Calculations on tricarbonyl(trimethylenemethane)ruthenium adsorbed on a full inhibitor layer of trimethoxy(propyl)silane (bound by Si(nPr)(OMe)3 → SiC5H13O2* + CH3O*; 1.3 per nm²) on bare C54-TiSi2(001) (1.57 nm² cell) with r2SCAN+rVV10 (remark: the slab has a lower form) yield a shortest distance from the molecule's O to the surface's Ti of 2.20 Å and a height of the precursor's Ru above the undisturbed layer's top heavy atom of 1.1 Å. Calculations on tricarbonyl(trimethylenemethane)ruthenium adsorbed on a full inhibitor layer of 1,2,4-triazole (bound by triazole → C2H2N3* + ½ H2; 5.6 per nm²), less one molecule per cell, on clean TiN(100) (cell footprint 1.78 nm²) with r2SCAN+rVV10 yield a shortest distance from the molecule's O to the surface's Ti of 2.63 Å, a height of the precursor's Ru above the undisturbed layer's top heavy atom of 1.3 Å and a net Bader charge of the adsorbed molecule of 0.01 e. With r2SCAN+rVV10, we obtain for butylphosphonic acid adsorbed on amorphous TiO<sub>2</sub> surface with an OH density of 4.1 nm⁻² (cell footprint 1.46 nm²) (remark: one patch of a glass that a learned potential made) a shortest distance from the molecule's O to the surface's Ti of 2.06 Å, a shortest distance from the molecule's H to the surface's O of 1.65 Å, an elongation of the molecule's most stretched O-H bond on adsorption of 4 % and a net Bader charge of the adsorbed molecule of 0.05 e.